Simulation summary

bare amorphous Al₂O₃ substrate, reaction Ru(tmm)(CO)3 → Ru(tmm)(CO)2* + CO (Ru(tmm)(CO)3 = tricarbonyl(trimethylenemethane)ruthenium), 1.11 nm² cell; HSE06-D3(BJ)//r2SCAN+rVV10 (remark: r2SCAN+rVV10 missed its lab check on barriers; one patch of a glass that a learned potential made); transition-state level, with the zero of energy at the separated reactants -0.11 eV
Si-H-terminated α-cristobalite SiO₂(101) (4.9 groups/nm²), reaction Mo(PhEt)2 → Mo(PhEt)* + PhEt (Mo(PhEt)2 = bis(ethylbenzene)molybdenum), 1.63 nm² cell, gas at 10 Pa; transition-state theory on optB88-vdW//r2SCAN+rVV10 (remark: r2SCAN+rVV10 missed its lab check on sticking probabilities; a lower path may exist; from a constrained structure, not a true saddle; with estimated vibrations); Arrhenius activation energy at 250 °C, relative to the adsorbed state 2.46 eV; log10 of the rate constant from the adsorbed state in s⁻¹ at 250 °C -9.9; base-10 logarithm of the reactive sticking coefficient, 250 °C -21.1
pristine Ru(0001), reaction Ru(EtCp)2 → C14H17Ru* + H* (by C-H scission; Ru(EtCp)2 = bis(ethylcyclopentadienyl)ruthenium) at a full inhibitor layer of 1,3-diisopropylimidazol-2-ylidene (bound by IiPr → C9H15N2* + ½ H2; 1.9 per nm²), 1.57 nm² cell; optB88-vdW//r2SCAN+rVV10 (remark: not checked against measurements); transition-state level, with the zero of energy at the separated reactants 0.72 eV; activation energy Ea referenced to the adsorbed state 1.61 eV; ETS(inhibited) − ETS(uninhibited), each at its best site 2.39 eV; E(adsorbed products) − E(separated reactants) 0.22 eV
β-Si3N4(0001) with 6.0 OH and 6.0 NH per nm², carrying the product of O-H* + Ru(PhEt)(Et-chd) → O-Ru(PhEt)(Et-chd·H)*, reaction Ru(PhEt)(Et-chd·H)* + H2 → RuH(PhEt)* + Et-chd·H2, 1.50 nm² cell; r2SCAN+rVV10 (remark: the slab has a lower form); newly formed Ru-H bond length in the product 1.54 Å
Mo(110)-(2×1)-O (0.5 ML, threefold hollow sites), bis(ethylcyclopentadienyl)ruthenium adsorbed on a full inhibitor layer of aniline (bound by aniline → C6H6N* + ½ H2; 3.9 per nm²), less one molecule per cell,, 1.82 nm² cell, gas at 10 Pa; transition-state theory on r2SCAN+rVV10 (remark: not checked against measurements; with estimated vibrations); log10 of the equilibrium fractional coverage of the molecular (non-dissociated) precursor state at 250 °C, ignoring its reactions -7.4
W(110)-(2×1)-O (0.5 ML, threefold hollow sites), reaction Hf(NMe2)4 → C8H23HfN4* + H* (by C-H scission, on the surface's metal atoms; Hf(NMe2)4 = tetrakis(dimethylamido)hafnium) at a full inhibitor layer of butanethiol (bound by BuSH → C4H9S* + ½ H2; 5.3 per nm²), less one molecule per cell,, 1.70 nm² cell, gas at 10 Pa; transition-state theory on r2SCAN+rVV10 (remark: not checked against measurements; the reference layer relaxed to a lower form; with estimated vibrations); Arrhenius activation energy at 250 °C, relative to the adsorbed state 1.94 eV; base-10 logarithm of the Arrhenius A factor for reaction from the adsorbed precursor state in s⁻¹ at 250 °C 8.1; log10 of the rate constant from the adsorbed state in s⁻¹ at 250 °C -10.5; base-10 logarithm of the reactive sticking coefficient, 250 °C -24.4
m-HfO₂(1̄11) with surface chlorine in both bridging (6.9 nm⁻²) and terminal (2.3 nm⁻²) positions, reaction Cl* + Hf(OtBu)4 → OtBu* + HfCl(OtBu)3 (Hf(OtBu)4 = tetrakis(tert-butoxo)hafnium), 1.31 nm² cell; HSE06-D3(BJ)//r2SCAN+rVV10 (remark: r2SCAN+rVV10 missed its lab check on barriers; a higher saddle may lie on the way; crowded by its periodic images; includes the strain of a crowded layer); activation energy Ea referenced to the adsorbed state 2.45 eV; transition-state level, with the zero of energy at the separated reactants 1.25 eV
bare Pt(111), reaction C5H4N* + H2O → pyridine + OH* at a full inhibitor layer of pyridine (bound by pyridine → C5H4N* + ½ H2; 4.2 per nm²), 1.67 nm² cell, gas at 10 Pa; transition-state theory on optB88-vdW//r2SCAN+rVV10 (remark: r2SCAN+rVV10 missed its lab check on layers' densities and losses); Arrhenius activation energy at 250 °C, relative to the adsorbed state 1.55 eV; log10 of the rate constant from the adsorbed state in s⁻¹ at 250 °C -4.1; log10(k_−1/s⁻¹) for the reverse step at 250 °C 8.0; Arrhenius activation energy for product desorption into the gas phase at 250 °C 0.50 eV; base-10 logarithm of the product desorption rate constant in s⁻¹ at 250 °C 12.8; base-10 logarithm of the reactive sticking coefficient, 250 °C -16.9
pristine Cu(111), reaction Ru(chd)(CO)3 → Ru(chd)(CO)2* + CO* (Ru(chd)(CO)3 = tricarbonyl(1,3-cyclohexadiene)ruthenium) at a full inhibitor layer of butanethiol (bound by BuSH → C4H9S* + ½ H2; 6.1 per nm²), 1.48 nm² cell, gas at 10 Pa; transition-state theory on rev-vdW-DF2//r2SCAN+rVV10 (remark: not checked against measurements; a surface atom is drawn up, over an unknown barrier; from a constrained structure, not a true saddle; the final products' energy is unknown; with estimated vibrations); log10(net TOF / s⁻¹) at 150 °C, without competing reactions -52.9; log10(net TOF / s⁻¹) at 250 °C, without competing reactions -43.1; log10(net TOF / s⁻¹) at 350 °C, without competing reactions -36.5
a-MoO₃ with 4.1 OH/nm² (Mo native oxide model), reaction Ru(tmm)(CO)3 → Ru(tmm)(CO)2* + CO (Ru(tmm)(CO)3 = tricarbonyl(trimethylenemethane)ruthenium) at a full inhibitor layer of acetic acid (bound by AcOH + OH* → C2H3O2* + H2O; 4.1 per nm²), less one molecule per cell,, 1.46 nm² cell, gas at 10 Pa; transition-state theory on rev-vdW-DF2//r2SCAN+rVV10 (remark: not checked against measurements; a structure isn't fully relaxed; from a constrained structure, not a true saddle; one patch of a glass that a learned potential made; the reference layer relaxed to a lower form; the separated products may be too high; with estimated vibrations); log10(net TOF / s⁻¹) at 150 °C, without competing reactions -15.5; log10(net TOF / s⁻¹) at 250 °C, without competing reactions -12.5; log10(net TOF / s⁻¹) at 350 °C, without competing reactions -10.4
clean TiN(100), tricarbonyl(trimethylenemethane)ruthenium adsorbed on a full inhibitor layer of (dimethylamino)dimethyl(octyl)silane (bound by SiMe2(nOct)(NMe2) → SiC12H28N* + ½ H2; 1.1 per nm²), less one molecule per cell,, 1.78 nm² cell; r2SCAN+rVV10 (remark: its electronic state is in doubt); closest O···Ti contact, O of the molecule to Ti of the surface 2.17 Å; closest C···Ti contact, C of the molecule to Ti of the surface 2.12 Å; precursor Ru height above the top non-hydrogen atom of the undisturbed layer -1.7 Å; Bader charge of the adsorbate -1.23 e
pristine cubic TaN(100), distorted, ethanol adsorbed, 1.54 nm² cell; RPBE//r2SCAN+rVV10 (remark: not checked against measurements; a structure isn't fully relaxed; its electronic state is in doubt; the ideal slab's distortion is peculiar to this cell); adsorption energy for molecular (undissociated) adsorption, negative if favorable -0.30 eV
amorphous Si2N2O with 1.7 NH2, 3.4 OH and 3.4 NH per nm², (1-ethyl-1,4-cyclohexadiene)(ethylbenzene)ruthenium adsorbed, 1.18 nm² cell; transition-state theory on HSE06-D3(BJ)//r2SCAN+rVV10 (remark: not checked against measurements; one patch of a glass that a learned potential made; the slab has a lower form); molecular desorption activation energy from the local Arrhenius slope at 250 °C 0.97 eV; log10 of the molecular desorption rate constant in s⁻¹ at 150 °C 6.7; log10 of the molecular desorption rate constant in s⁻¹ at 250 °C 8.9; log10 of the molecular desorption rate constant in s⁻¹ at 350 °C 10.4; log10 of the molecular desorption rate constant in s⁻¹ at 450 °C 11.4
monoclinic ZrO₂(1̄11), hydroxylated (4.5 bridging OH per nm²), H2O adsorbed on a full inhibitor layer of ethanol (bound by EtOH + OH* → C2H5O* + H2O; 4.5 per nm²), 1.33 nm² cell; r2SCAN+rVV10 (remark: this method missed its lab check on layers' densities and losses); adsorption energy for molecular (undissociated) adsorption, negative if favorable -1.28 eV
OH/H-terminated Si₀.₅Ge₀.₅(100) (Si-OH and Ge-H on every dimer, alternating from side to side along the row), reaction O-[C3H9Si]* + Hf(NMe2)4 → O-Hf(NMe2)3* + [C3H9Si]NMe2 (Hf(NMe2)4 = tetrakis(dimethylamido)hafnium) at a full inhibitor layer of (dimethylamino)trimethylsilane (bound by SiMe3(NMe2) + H* → SiC3H9* + C2H7N; 3.3 per nm²), less one molecule per cell,, 1.22 nm² cell, gas at 10 Pa; transition-state theory on ωB97M-V//r2SCAN+rVV10 (remark: not checked against measurements; from a constrained structure, not a true saddle; one random arrangement of the alloy; with estimated vibrations); log10(net TOF / s⁻¹) at 150 °C, without competing reactions -23.4; log10(net TOF / s⁻¹) at 250 °C, without competing reactions -20.2; log10(net TOF / s⁻¹) at 350 °C, without competing reactions -18.0
hydroxylated hexagonal La2O3(0001), with 10.0 OH per nm², MoCl5 adsorbed on a full inhibitor layer of butanethiol (bound by BuSH + OH* → C4H9S* + H2O; 5.8 per nm²), 1.20 nm² cell, gas at 10 Pa; transition-state theory on HSE06-D3(BJ)//r2SCAN+rVV10 (remark: not checked against measurements; its electronic state is in doubt; the slab has a lower form; the surface has many forms, and lower ones may exist; with estimated vibrations); log10 of the equilibrium fractional coverage of the molecular (non-dissociated) precursor state at 400 °C, ignoring its reactions -10.1
pristine Co(0001), MoCl5 adsorbed on a full inhibitor layer of butylphosphonic acid (bound by BuPO3H2 → PC4H10O3* + ½ H2; 5.4 per nm²), less one molecule per cell,, 1.47 nm² cell; r2SCAN+rVV10 (remark: not checked against measurements; it binds more strongly between the inhibitors; the adsorbed precursor is ionized, so this holds only at about one per cell); adsorption energy for molecular (undissociated) adsorption, negative if favorable -1.49 eV
AlN(0001), with NH2 on three in four of the top Al atoms and NH3 on the rest, carrying the product of Ru(PhEt)(Et-chd) → Ru(PhEt)* + Et-chd, reaction Ru(PhEt)* + H2 → RuH(PhEt·H)*, 1.00 nm² cell; r2SCAN+rVV10 (remark: a structure isn't fully relaxed; the polar slab has an unscreened field; the precursor's own reaction is doubtful); dTS(H–C) of the bond formed in the reaction 1.23 Å; dTS(Ru–H) of the bond formed in the reaction 1.62 Å; interatomic H–H distance at the TS for a bond that breaks 3.02 Å; lower bound on the imaginary frequency of the transition state 346 cm^-1
pristine Ta(110), reaction [C6H5N]H* + HfCl4 → [C6H5N]HfCl3* + HCl at a full inhibitor layer of aniline (bound by aniline → C6H6N* + ½ H2; 2.4 per nm²), 1.23 nm² cell, gas at 10 Pa; transition-state theory on r2SCAN+rVV10 (remark: not checked against measurements; with estimated vibrations); log10(net TOF / s⁻¹) at 150 °C, without competing reactions -4.5; log10(net TOF / s⁻¹) at 250 °C, without competing reactions -3.9; log10(net TOF / s⁻¹) at 350 °C, without competing reactions -3.4